formula; symmetry; case; method; remark; substitution energy [eV]
δ-Pd2Al3; -; Nb atom occupying a Pd lattice site, site fraction 1/18; DFT (PBEsol); -; 3.65
Sr2SiO4; Fddd; Ga atom occupying a Si lattice site, site fraction 1/6; HSE06 hybrid DFT; -; 6.74
Al3AsSb2; Pm; Mg atom occupying an Al lattice site (site 4 of 6), site fraction 1/12; vdW-DF3-opt1; doubtful: it includes the strain energy of another functional's geometry; 0.27
cubic TiS2; Fd-3m; Hf substituting for Ti, 1 in 16; DFT (PBEsol); -; -0.59
Sn3Ge3Si2; Pmm2; As atom occupying a Si lattice site (next to 2 Ge and 2 Sn), site fraction 1/8; MS0; doubtful: it includes the strain energy of another functional's geometry; -0.01
chalcopyrite CdSnP2; I-42d; Ga substituting for Cd, 1 in 8; r²SCAN+SOC; -; 0.45
MnFeAs; P-62m; Ge atom occupying an As lattice site (next to 6 Fe and 3 Mn), site fraction 1/9; PET-OMat-S (machine-learned potential); -; 0.12
Ta3AlC2 MAX phase; -; Bi atom occupying an Al lattice site, site fraction 1/8; HSE06 hybrid DFT; -; 2.78
Sn3Ge7Si6; Cm; Al atom occupying a Ge lattice site (site 2 of 7), site fraction 1/14; r2SCAN meta-GGA; -; 0.33
6R-TaSe2; -; N atom occupying a Se lattice site (site 3 of 4), site fraction 1/16; HSE06+D3(BJ); doubtful: it includes the strain energy of another functional's geometry; 1.21
GeSi5; P-6m2; As substituting for Si (site 2 of 5), 1 in 40; HSE06 hybrid DFT; doubtful: it includes the strain energy of another functional's geometry; 0.52
YFe2GeP; I4mm; As substituting for P, 1 in 5; HSE06 hybrid DFT; -; 1.00
Pd5Au2Cu; Pbam; Ni atom occupying a Pd lattice site (site 3 of 3), site fraction 1/20; HSE06 hybrid DFT; doubtful; -0.30
D022 TaPd3; I4/mmm; As substituting for Ta, 1 in 9; r2SCAN meta-GGA; -; 1.14
wurtzite ZnTe; -; Bi atom occupying a Zn lattice site, site fraction 1/18; HSE06 hybrid DFT; -; 3.02
Ca3ZnAl3Sn2; P31m; Sb substituting for Sn, 1 in 12; DFT (PBEsol); -; -0.41
BaPdSiGe2; I4mm; Sn atom occupying a Ge lattice site, site fraction 1/10; SevenNet-0 (machine-learned potential); -; 0.03
Mg4Pd3In; P4/mmm; Al atom occupying a Mg lattice site, site fraction 1/16; HSE06 hybrid DFT; -; -0.24
Zn8S5Se3; Pmm2; Al atom occupying a Zn lattice site (site 4 of 5), site fraction 1/16; HSE06 hybrid DFT; doubtful: it includes the strain energy of another functional's geometry; 1.44
D022 VPt3; I4/mmm; Au substituting for Pt (site 1 of 2), 1 in 24; DFT-LDA; doubtful: it includes the strain energy of another functional's geometry; 0.61
SnSi3; P3m1; As atom occupying a Sn lattice site (site 2 of 2), site fraction 1/8; r²SCAN+SOC; -; 0.08
Zn7S4Se3; R3; Cl substituting for Se, 1 in 6; N12; -; 1.49
chalcopyrite ZnSnAs2; -; Sc atom occupying a Sn lattice site, site fraction 1/10; r2SCAN meta-GGA; doubtful: it includes the strain energy of another functional's geometry; -1.00
KTcCl3; Cc; Se substituting for Cl (site 1 of 6), 1 in 24; MS1; doubtful: it includes the strain energy of another functional's geometry; 1.27
Sc5RhAg4; P4/mmm; Ti atom occupying a Sc lattice site (next to 8 Ag), site fraction 1/20; DFT (PBEsol); -; 0.94
hexagonal YGaO3; P6_3cm; C atom occupying a Ga lattice site, site fraction 1/6; r2SCAN meta-GGA; doubtful; 5.68
hexagonal WSi2; -; Cr atom occupying a W lattice site, site fraction 1/9; r²SCAN+rVV10; -; 0.12
SrBi2O6; P-31m; P atom occupying an O lattice site, site fraction 1/18; DFT (PBEsol); -; 1.61
ZnAl2Te4; P-42m; Ni atom occupying an Al lattice site, site fraction 1/8; vdW-DF2; -; 2.41
Ba3ScPb2O9; P-3m1; Sb atom occupying a Pb lattice site, site fraction 1/4; PET-OMAD-S (machine-learned potential); -; -4.31
tetragonal InTe; I4/mcm; Ca substituting for In (10-fold site), 1 in 16; DFT (PBEsol); doubtful: the cell's symmetry or starting geometry may have kept it from a lower structure; -2.42
BaCaS2; P63/mmc; Pb substituting for Ca, 1 in 8; MACE-MPA-0 (machine-learned potential); -; 3.12